With PET-OMat-S (machine-learned potential), we obtain for ordered Hf0.25Zr0.25Ti0.5N(11-20) surface (space group R-3m) (film 4.7 angstroms in thickness) a surface formation energy of 2.6 J m⁻².